DFT results

HSE06 on r2SCAN geometries predicts that an O atom (bonded to 3 In; to 3 In and 1 Ga without the defect; 2.81 Å from the defect) at an O vacancy (charge +2; the missing O was bonded to 2 In and 2 Ga; nearest metals Ga at 2.2 Å, In at 2.3 Å, In at 2.5 Å, Ga at 2.8 Å and Zn at 3.3 Å) in a-InGaZnO (In:Ga:Zn = 4:1:1) (remark: such values missed their lab check; a learned potential made the glass; includes a lasting rearrangement of the glass) has a ¹⁷O C_Q of 6.19 MHz. transition-state theory on ωB97M-V//r2SCAN+rVV10 gives the etch step (*Ge)(*GeH)(*Si)SiF + HF(g) → (*Ge)(*Si)SiF2 + *GeH2 (HF breaking the Si-Ge dimer bond) on Si0.5Ge0.5(100)-(2×1) surface, each dimer atom capped by one H (1.22 nm² cell, Si site starting with bonds of 1.61 Å to F, 2.36 Å to another Si, and 2.39 and 2.45 Å to Ge) (remark: r2SCAN+rVV10 missed its lab check on barriers; one random arrangement of the alloy) a log10 of the reaction rate per free site (s⁻¹) from the gas at 1 Torr and 25 °C of -15.7, a log10 of the reaction rate per free site (s⁻¹) from the gas at 1 Torr and 250 °C of -7.6, a log10 of the reaction rate per free site (s⁻¹) from the gas at 1 Torr and 600 °C of -3.2, a common logarithm of the elementary-step rate constant in s⁻¹ at 25 °C, referenced to the adsorbed state of -11.9, a common logarithm of the elementary-step rate constant in s⁻¹ at 250 °C, referenced to the adsorbed state of -1.4 and a common logarithm of the elementary-step rate constant in s⁻¹ at 600 °C, referenced to the adsorbed state of 4.1. rev-vdW-DF2 predicts that the reaction TiNF3* → TiF3* + N* on N/Ti-terminated TiN(100) (remark: this method puts whole depositions too far uphill) has a ΔE of reaction with adsorbates at infinite separation of 2.60 eV. HSE06 on r2SCAN+rVV10 geometries predicts that wurtzite AlN doped with 16.7% Gd on the cation sites ((0001) thin film, in-plane biaxial strain -1%, one Al40Gd8N48 quasirandom supercell, homogeneous ferroelectric switching along the path through the planar h-BN-like configuration) (remark: 4f levels left out) has a calculated bandgap (at the transition state) of 3.39 eV. LAK on r2SCAN geometries gives an In atom (bonded to 6 O at 2.09 to 2.41 Å) in low-density amorphous InGaZnO4 (5.24 g/cm³) (pristine structure from quench run 7) (remark: such values missed their lab check, which had only other elements; a learned potential made the glass) a QCC C_Q for In-115 of -210 MHz. r2SCAN+rVV10 gives monoclinic ZrO2 with 10.5 S-for-O substitutions per nm² on its originally clean (-111) facet (in-plane supercell area: 1.33 nm2) (remark: a rebuilt layer, which a real surface needn't reach) a vacuum-referenced VBM of the slab's upper half of -6.77 eV and a LUMO energy of the top half of the slab with respect to the vacuum level of -4.74 eV. HSE06 on r2SCAN+rVV10 geometries gives (Y, Ta)-codoped t-ZrO2 (P42/nmc) with dopants on 12.5% and 12.5% of cation sites, respectively (fully relaxed, single Zr24Y4Ta4O64 SQS) (remark: not checked against measurements) a ΔE_HOMO relative to the polar Pca2_1 phase, aligned at the anions of -0.12 eV and a conduction band minimum relative to that of the polar Pca21 phase (aligned at the anions) of 0.08 eV. RPBE//rev-vdW-DF2 predicts that Ir(cyclo[CCH2CH2CHCHCH2CH2CH])(EtCp) adsorbed on Si-terminated IrSi(011) (axes b < a < c) (remark: the same calculation in rev-vdW-DF2 missed its lab check) has a formation energy, ΔE_form, using solid Ir, CH4 gas and H2 gas as references of 18.36 eV. harmonic transition-state theory on RPBE//rev-vdW-DF2 gives detachment of the C(CHCH3)CHCHCHCH ring from Ru(cyclo[C(CHCH3)CHCHCHCH])* on Ru(0001), with both the ring and Ru remaining adsorbed (remark: the barrier may be too low, as DFT didn't follow the whole path) a 200 °C forward rate constant, log10(k/s⁻¹) of 7.9, a 300 °C forward rate constant, log10(k/s⁻¹) of 8.8, a 400 °C forward rate constant, log10(k/s⁻¹) of 9.4 and a log10 k_b (s⁻¹ per site, unit coverages) at 300 °C of 3.9. PBE0-D3(BJ) gives the gas-phase reaction La(tBu)Cl2 → LaCl2 + tBu (remark: not checked against measurements) an enthalpy of bond dissociation at 298 K of 236.9 kJ/mol and a ΔrS(298 K, 1 bar) of 177 J/(mol K). r2SCAN+rVV10 gives a freestanding Hf0.5Zr0.5O2 membrane with (110) faces and 6 cation layers, derived from the tetragonal P42/nmc polymorph (indices based on a 3.6 × 3.6 × 5.2 Å unit cell, layered Hf/Zr ordering, 2 adsorbed NH3 per face, 26 Å² surface cell) (remark: not checked against measurements; it may have no barrier to the lower form; sensitive to the arrangement of H; only metastable; the k-mesh can miss a band edge) an electron affinity (EA) based on the bulk conduction band edge, averaged over the top and bottom surfaces of 0.76 eV. ωB97X-D3(BJ) gives the exchange reaction WF6(g) + SiCl4(g) → WClF5(g) + SiCl3F(g) an interatomic distance R(W-Cl) of the newly created bond in the first product of 2.26 Å, a MBO(W–Cl) for the new bond in the first product of 1.21, a charge on W in the first product from Hirshfeld population analysis of 0.91 e, a Si-F distance (new bond, second product) of 1.58 Å, a MBO of the newly formed Si–F bond in product 2 of 1.18 and a Hirshfeld charge at the Si center of the second product of 0.42 e. HSE06-D3(BJ)//r2SCAN+rVV10 gives the reaction [C5H9O2]* + MoO2Cl2 → Cl* + [C5H9O2]MoO2Cl at a full inhibitor layer of pivalic acid (bound by tBuCOOH + NH2* → C5H9O2* + NH3; 3.4 per nm²), less one molecule per cell, on amorphous Si3N4 with surface densities of 4.3 NH2 and 4.3 NH per nm² (1.16 nm² periodic slab model) (remark: not checked against measurements; its edge-sharing tetrahedra may be unusually reactive; one patch of a glass that a learned potential made; the slab has a lower form) an energy change of reaction from isolated reactants to adsorbed products of -0.27 eV and a ΔE, separated reactants → separated products of 0.34 eV. rev-vdW-DF2 predicts that the Si-terminated hexagonal MoSi2(10-11) surface with a layer of adsorbed Br atoms (periodic surface cell of 1.07 square nanometres) (remark: not checked against measurements; the surface itself rearranges) has a mean reaction energy per adsorbate for forming the adlayer from Br2(g), at 1.9 nm⁻² of -1.81 eV, a mean reaction energy per adsorbate for forming the adlayer from Br2(g), at 5.6 nm⁻² of -1.64 eV, a mean reaction energy per adsorbate for forming the adlayer from Br2(g), at 6.6 nm⁻² of -1.61 eV, a mean reaction energy per adsorbate for forming the adlayer from Br2(g), at 7.5 nm⁻² of -1.56 eV and a mean reaction energy per adsorbate for forming the adlayer from Br2(g), at 8.4 nm⁻² of -1.51 eV. r2SCAN+rVV10 gives InMe2(OiPr) adsorbed on α-cristobalite SiO2(101) with 4.9 single silanols per nm² (intact molecule, surface coverage 0.61 nm^-2) (remark: this method missed its lab check; counts from the monomer, though the vapour can be largely dimers; at best metastable, as a reacted form is lower in r2SCAN+rVV10) an electronic adsorption energy ΔE_ads, exothermic negative of -1.72 eV. ωB97M-V//ωB97X-D3(BJ) predicts that gaseous In(acac)3 (name: tris(acetylacetonato)indium) has a C 2p AO contribution to the excess-electron MO (optimized anion) of 63 %, an O 2p AO contribution to the excess-electron MO (optimized anion) of 22 %, a H 1s AO contribution to the excess-electron MO (optimized anion) of 9 %, a portion of the geometry-optimised anion's extra-electron orbital falling outside the shells occupied in the free atoms of 5 % and a r_rms of the extra electron's orbital in the relaxed anion of 2.1 Å.